With DD-r2SCAN, we obtain for a Fe–vacancy defect pair (Fe(Ga)–V(Ga)) in gallium mononitride (GaN) (total magnetic moment 6 μB for q = -2 and 5 μB for q = -3, metastable configuration at q = -3) (remark: the spin is unsure) a mass-weighted lattice relaxation ΔQ between the -2 and -3 charge states of 1.66 amu^½ Å and a peak atomic displacement for the -2/-3 charge-state pair of 0.11 Å.
Calculations on an Al–C defect pair (Al(Zr)–C(O)) in baddeleyite (zirconium(IV) oxide) (charge +2, spin 1/2, on the O site with 3 Zr at a mean 2.09 Å, about C1 symmetry, nucleus: Zr with 6 O at 2.02 to 2.29 Å and 1 C at 2.63 Å, 2.63 Å from the atom with the most spin) with r2SCAN on HSE06 geometries yield a C_Q(⁹¹Zr) of 51.8 MHz and a Voronoi spin population of the atom of 0.119 electrons.
With ωB97M-V without VV10//ωB97X-D3(BJ), we obtain for gaseous Co(EtCp)F (name: (ethylcyclopentadienyl)fluorocobalt) a dipole moment of 3.24 D.
With r2SCAN-D4 on a saddle from the learned potential OrbMol-v2, we obtain for the bimolecular gas-phase insertion step SiF2 + B(CH3)3 → CH3B(CH3)SiF2CH3 (remark: not checked against measurements; DFT didn't confirm this saddle) a singlet TS electronic energy with respect to the isolated reactants of -27.5 kJ mol⁻¹.
With PBEsol ΔSCF on r2SCAN+rVV10 geometries, we obtain for a surface Ru atom (bonded to H and 9 Ru, and to C of the adsorbate; level with the adsorbate-free surface's top heavy atom) beside intact adsorbed W(NtBu)2(NMe2)2 on clean (0001) surface of ruthenium (adsorbate coverage of 0.63 per nm²) (remark: its lab check passed, but had no case like this; partly dissociated, with a bond stretched by over 18%; at best metastable, as a reacted form is lower) a Ru 3d5/2 core-level binding energy relative to E_F (calibrated against one experimental peak) of 279.75 eV and a Ru 3d5/2 CLS relative to the substrate component of -0.24 eV.
With r2SCAN, we obtain for an O atom (bonded to 4 Zn; 2.65 Å from the defect) at interstitial H (charge -1; as H on metal; nearest metals Zn at 1.9 Å, In at 1.9 Å, Zn at 2.2 Å, Zn at 2.5 Å and Zn at 3.2 Å) in amorphous multicomponent oxide with In, Ga and Zn cations in a mole ratio of 1:1:4 (remark: not checked against measurements; a learned potential made the glass; usually not the lowest form at this charge; includes a lasting rearrangement of the glass; without the cell's charged background, about 0.2 eV higher per unit of positive charge; with the core hole its sign may differ) an initial-state chemical shift of the O 1s binding energy from its mean in the defect-free film of -0.60 eV and an initial-state ΔBE(O 1s) vs. the same atom without the defect of -0.24 eV.
Calculations on a freestanding HfO2 membrane with (001) faces and 6 cation layers, derived from the tetragonal P42/nmc polymorph (hkl for a 3.6 × 3.6 × 5.2 Å cell, ε_biax = -3%, bare) with r2SCAN+rVV10 (remark: not checked against measurements; it may have no barrier to the lower form; only metastable) yield a surface energy γ (mean of both faces, relative to the equally strained crystal) of 1.68 J/m², an E_rel (ref. bulk m-phase, P21/c, at zero strain) of 670.0 meV per cation, a relative energy (vs. this slab's lowest-energy structure found) of 14 meV per cation and an absolute electrostatic potential energy difference between the vacuum regions on either side of the slab of 0.00 eV.
Calculations on the gas-phase reaction Co(MeCp)(chd) → Co(MeCp) + chd (chd: 1,3-cyclohexadiene) with a collision-limit estimate on CCSD(T)//PBE0-D3(BJ) (remark: not checked against measurements; a large T1 diagnostic; the program warned about an electronic state) yield an upper limit of log10 k∞ (k∞ in s⁻¹) at 200 °C of -15.2, an upper limit of log10 k∞ (k∞ in s⁻¹) at 300 °C of -8.9 and an upper limit of log10 k∞ (k∞ in s⁻¹) at 400 °C of -4.5.
With G0W0@ωB97X-D3(BJ)//ωB97X-D3(BJ), we obtain for gaseous Se(SiMe3)Cl (name: chloro(trimethylsilyl)selenium) a binding energy of occupied level 7, counted from the highest, with levels of like energy grouped of 14.3 eV, a binding energy of occupied level 8, counted from the highest, with levels of like energy grouped of 14.7 eV, a binding energy of occupied level 9, counted from the highest, with levels of like energy grouped of 15.0 eV and a binding energy of occupied level 10, counted from the highest, with levels of like energy grouped of 16.0 eV.
Calculations on Sn-substituted HfO2 (monoclinic, P21/c) with a Sn cation fraction of 6.25% (film constrained in plane to the (001) net of the polar phase, biaxially strained by 0%, own lowest-energy orientation, alloy modeled by one Hf30Sn2O64 SQS) with HSE06 on r2SCAN+rVV10 geometries (remark: not checked against measurements) yield a highest occupied state relative to that of the polar Pca2_1 film (anion alignment) of -0.04 eV and a CBO with respect to the polar Pca21 film, aligned at the anions of -0.15 eV.
With HSE06, we obtain for an Y–H defect pair (Y(Zr)–H(i)) in zircon-type ZrSiO4 (charge -1, spin 1/2, about C1 symmetry, nucleus: Zr with 8 O at 2.16 to 2.35 Å and 1 H at 2.55 Å, with the most spin) (remark: hardly checked against measurements for such a metal; this charge is never the stable one; the orbital term is left out, and may be large; the isotropic part lacks core polarization) a ⁹¹Zr anisotropic hyperfine coupling constant b (A∥ = a + 2b) of 26.8 MHz.
With PBEsol, we obtain for a Cr dopant on a Zn site in zinc monoxide (ZnO) (q = +1, 3 unpaired spins) an interatomic separation r(Cr-O) for the 2 O atoms closest to Cr of 1.84 Å and a distance from Cr to each of its 3rd to 4th closest O neighbors of 1.86 Å.
With TASK, we obtain for an N-vacancy–2H complex near the interface of a Si3N4 overlayer on the polar GaN faces (in the GaN, 1.4 Å away from interface 1 with Si3N4, gallium face (0001)) (remark: one site in one model; the passivant doesn't stay bonded at the defect; its depth differs with its charge; the same calculation in HSE06 missed its lab check) a (+3/+1) charge transition level above the VBM of GaN of 1.41 eV.
With RPBE//rev-vdW-DF2, we obtain for the reaction Al(dmap)(CH3)2* → Al(CH3)2* + dmap* on Al-terminated NiAl(100) (dmap: 1-dimethylamino-2-propoxide) (remark: this method puts whole depositions too far uphill) a ΔE of reaction with adsorbates at infinite separation of -0.37 eV.
Calculations on dissolved Rh in WSi2 (space group I4/mmm) (rich limits set by the pure elements or spontaneous vacancies, ignoring other compounds) with RPBE on r2SCAN geometries (remark: not checked against measurements; may not be converged with the cell's size; this route is in doubt) yield an equilibrium activation energy for diffusion by the interstitial mechanism, relative to its most stable site (W-rich limit) of 6.14 eV and an equilibrium activation energy for diffusion by the interstitial mechanism, relative to its most stable site (Si-rich limit) of 7.05 eV.
With r2SCAN + harmonic transition-state theory, we obtain for N(i) diffusion in gold (Au) (space group Fm-3m, #225) (exposed to NH3 and H2 at 1 bar each, extrapolated from infinite dilution, ignoring compound formation) (remark: this method missed its lab check on diffusivities) a log₁₀[Φ/(atoms m⁻¹ s⁻¹)] at 100 °C of -46.1, a log₁₀[Φ/(atoms m⁻¹ s⁻¹)] at 400 °C of -14.8 and a log₁₀[Φ/(atoms m⁻¹ s⁻¹)] at 800 °C of -0.1.
With RPBE//rev-vdW-DF2, we obtain for SiH3CH3* dissociation into SiH2CH3* and H* on the Si-terminated (112) surface of tetragonal MoSi2 with 8.1 preadsorbed Cl atoms per nm² (1.24 nm² of surface per periodic cell) (remark: the surface itself rearranges; the layer has a lower arrangement that the search missed; the layer rearranges into a higher form than its reference, and a lower one may exist; may include a further rebuilding of the surface; the reactant is unbound in this method, so this means little) a reaction barrier measured from the adsorbed reactant of 2.37 eV.
Calculations on the short-circuited TiN(111)/wz-Al0.67Sc0.33N(0001)/TiN(111) heterostructure with each electrode terminated by its Ti plane (8 cation planes thick, ordered alloy with zigzag chains of the rarer cation, rock-salt TiN strained to fit the film, abrupt single-domain model, with 1 N removed and 1 O added for each outermost cation at its top interface, polarized toward the top interface) with r2SCAN+rVV10 (remark: not checked against measurements; the electrode is strained by up to 5.6%; a band edge is near the Fermi level in r2SCAN+rVV10, so carriers may spill into the film) yield a zero-field OOP polarization of the mid-film geometry (layered-hexagonal ref.) of 102.7 μC/cm2 and a D (mid-film) of 101.5 μC/cm2.
Calculations on a C atom (bonded to 3 H and N; C-N 1.45 Å; one of 3 alike) of intact adsorbed Zr(NEtMe)4 on beta-Si3N4 (0001) (clean surface) (adsorbate coverage of 0.67 per nm²) with r2SCAN on r2SCAN+rVV10 geometries (remark: the surface is metastable, as it has a lower form; partly dissociated, with a bond stretched by over 18%) yield a ground-state q_Bader(C) of 0.41 e, a Bader charge on C in the core-hole state, including the charge of the hole of -0.76 e, an increase in the adsorbate's Bader electron population with the core hole (an overestimate of the charge transfer) of 0.23 and a CLS_max − CLS_min for C 1s over like atoms (initial state) of 0.07 eV.
With rev-vdW-DF2, we obtain for Rh in place of one Si atom 4.9 Å below the Ni/Si-terminated NiSi(111) surface (axes b < a < c) (remark: this method missed its lab check on pure metals) a substitution energy of Rh for Si relative to bulk Rh and bulk Si of 1.70 eV.
Calculations on an O atom (bonded to 2 In and 1 Ga at 1.81 to 2.17 Å) in amorphous InGaZnO4 (cooled at 3 K/ps) (defect-free, quenched sample 6) with LAK on r2SCAN geometries (remark: such values missed their lab check; a learned potential made the glass) yield an electric quadrupole coupling constant C_Q of the O-17 nucleus of 3.77 MHz.
With BEEF-vdW on rev-vdW-DF2 geometries, we obtain for an ordered monolayer of the carboxylic acid C7H6O2 (R-COOH → RCOO* + H*, R = phenyl, H* on a surface anion) on bare rutile TiO2(110) (3.49 molecules per nm², 2 per cell) (remark: not checked against measurements; sensitive to the slab's thickness) an energy of reaction per attached molecule starting from the unfunctionalised substrate and the gas (negative if downhill) of -1.35 eV.
Calculations on 2H-MoTe2 (P63/mmc) containing 1.6×10²¹ cm⁻³ substitutional F_Te defects (6.25% of Te sites) (bulk layered material, dopants in the neutral charge state, periodically repeated, pristine-host r2SCAN+rVV10 cell, 3m point symmetry at the dopant site, without SOC) with TASK on r2SCAN+rVV10 geometries (remark: not checked against measurements; another form is close in energy, and other methods may prefer it) yield an energy of the conduction valley at K relative to the band edge in the undoped host of 0.027 eV and a depth of the K valence valley below the VBM, undoped host of 0.040 eV.
Calculations on an N atom (in C6H18N3Sn; bonded to 2 C and Sn; one of 3 alike) of the adsorbed product of the step Si-H* + Sn(NMe2)4 → Si-Sn(NMe2)3* + HNMe2 on H-terminated Si0.5Ge0.5(100)-(2×1) (one H per dimer atom) (adsorbate coverage of 0.82 per nm²) with r2SCAN ΔSCF on r2SCAN+rVV10 geometries (remark: its lab check passed, but had no case like this; one random arrangement of the alloy; the product may have lower forms) yield an E_B(N 1s) (adsorbate-free surface E_vac = 0, calibrated to one experimental line) of 402.02 eV.
With transition-state theory on ωB97M-V//r2SCAN+rVV10, we obtain for the reaction Al(CH3)3(g) → Al(CH3)2* + CH3* (dissociative adsorption; Al(CH3)2 goes to the Sb atom and CH3 to the Ga atom) at two bonded surface atoms (bare Ga and bare Sb) on GaSb(110) surface without adsorbates (cell cross-section 1.58 nm² parallel to the surface) (remark: r2SCAN+rVV10 missed its lab check on barriers) a log10 of the reaction rate per free site in s⁻¹ from the gas at 1 Torr and 550 °C of 3.9, a log10 of the reaction rate per free site in s⁻¹ from the gas at 1 Torr and 700 °C of 3.3, a common logarithm of the rate constant in s⁻¹ for the adsorbed reactant to cross the barrier at 400 °C of 12.0, a common logarithm of the rate constant in s⁻¹ for the adsorbed reactant to cross the barrier at 550 °C of 12.1 and a common logarithm of the rate constant in s⁻¹ for the adsorbed reactant to cross the barrier at 700 °C of 12.2.
Calculations on an O atom (bonded to 3 In and 1 Zn; 3.86 Å from the defect) at an O vacancy (charge 0; the missing O was bonded to 2 In, 1 Ga and 1 Zn; nearest metals In at 1.7 Å, In at 1.9 Å, Zn at 2.6 Å, Ga at 3.2 Å and Ga at 3.3 Å) in amorphous multicomponent oxide with In, Ga and Zn cations in a mole ratio of 5:1:3 with HSE06 on r2SCAN geometries (remark: such values missed their lab check; a learned potential made the glass; the sign means little, as η is near 1) yield an electric quadrupole coupling constant C_Q of the O-17 nucleus of -3.60 MHz.
With HSE06, we obtain for a Ge vacancy near the interface of GeO2 on Ge(001) (2.1 Å into the Ge from interface 1, at a site bonded to 4 Ge) (remark: one site in one model; shallow levels aren't counted; the defect moves or rebonds away from this site; includes a wider rearrangement of the stack) a stable charge state q for E_F = E_V (Ge) of 0.00 e and a most stable charge state for a Fermi level at the Ge conduction-band edge of -2 e.
With r2SCAN, we obtain for P on Te's site next to a vacancy of Zn in ZnTe (space group F-43m) (in its lowest form at each charge) (remark: the pair may not be bound; not checked against measurements) an Ω_rel for q = -2 with E_F at the valence-band maximum of -26.9 Å³, an Ω_rel for q = -2 with E_F at the conduction-band minimum of -59.2 Å³, a dE_f/dε_∥ ((001) biaxial strain, tension positive, charge state -2, E_F = E_VBM) of 76 meV/% and a dE^f/dε under [110] uniaxial tension, charge state -2, E_F = E_V of 38 meV/%.
With rev-vdW-DF2, we obtain for the dissociation of adsorbed CHC(CF3)O into adsorbed CC(CF3)O and H on Rh(100) (remark: this method missed its lab check) a reaction barrier measured from the adsorbed reactant of 0.87 eV.
Calculations on the reaction SiH2Cl2 → SiH2Cl* + Cl* (dissociative adsorption) on adsorbate-free Cu(110) (cell cross-section 1.08 nm² parallel to the surface) with RPBE//r2SCAN+rVV10 (remark: not checked against measurements) yield an energy of adsorption before reaction, with negative values for bound states of 0.37 eV and an E_rxn at the most stable site found (product vs. separated reactants) of -0.49 eV.
With ωB97M-V/SMD//B3LYP-D4, we obtain for the aqueous reaction Si(NH2)2NH(SiH2NH)3 (ring cluster model of silicon nitride) + H3O⁺ with acid hydrolysis of the Si–N bond at Si(NH2)2-NH (1 M etchant, 3 more waters treated explicitly, associative channel) (remark: this method missed its lab check) an E_el(reactant complex) − E_el(separated reactants) of -91.0 kJ mol⁻¹, an electronic energy ΔE of the first TS (formation of the silicon-oxygen bond) with the isolated reactants as zero of -80.0 kJ mol⁻¹, a ΔE_elec of the first intermediate (adduct) vs. separated reactants of -99.5 kJ mol⁻¹, an electronic energy of TS2 (H transfer) relative to the separated reactants of -84.6 kJ mol⁻¹, an electronic energy of the adduct intermediate IM2 with respect to the separated reactants of -102.6 kJ mol⁻¹ and an E(TS3) − E(separated reactants) for the step with 2 H transfers of -72.9 kJ mol⁻¹.
With r2SCAN+rVV10, we obtain for a shorted MIM structure with TiC(001) plates and a (001)-oriented P4mm PbZr0.5Ti0.5O3 insulator (17 cation planes thick, ending in PbO, ordered alloy, rock-salt TiC strained to fit the film, abrupt single-domain model, planes counted from the interface that the polarization points away from) (remark: not checked against measurements; the electrode is strained by up to 7.7%) a local density of states at the Fermi energy in cation plane 13 of 0.00045 per eV per cation, a local density of states at the Fermi energy in cation plane 14 of 0.0060 per eV per cation, a local density of states at the Fermi energy in cation plane 15 of 0.024 per eV per cation, a local density of states at the Fermi energy in cation plane 16 of 0.047 per eV per cation and a local density of states at the Fermi energy in cation plane 17 of 0.48 per eV per cation.